DFT results

Q: What does r²SCAN give for FeLaSi$_{2}$ (space group P$\bar{1}$)?
A: The electric field gradient (EFG) V$_{zz}$ at lanthanum nuclei is 2.31 ×10²¹ V/m², the asymmetry parameter of the electric field gradient at La is 0.86, the abs(C$_{Q}$) for La is 11.5 MHz, the max. NQR freq. (La) is 2.27 MHz, the electric field gradient (EFG) V$_{zz}$ at iron nuclei is -2.82 ×10²¹ V/m² and the asymmetry parameter of the electric field gradient at Fe is 0.95.

Task: estimate the r²SCAN result for austinite (CaZnAsO$_{5}$H).
Answer: electric field gradient (EFG) V$_{zz}$ at calcium nuclei -3.08 ×10²¹ V/m², asymmetry parameter of the electric field gradient at Ca 0.27, abs(C$_{Q}$) for Ca 3.04 MHz, max. NQR freq. (Ca) 0.645 MHz, electric field gradient (EFG) V$_{zz}$ at zinc nuclei -9.50 ×10²¹ V/m² and asymmetry parameter of the electric field gradient at Zn 0.21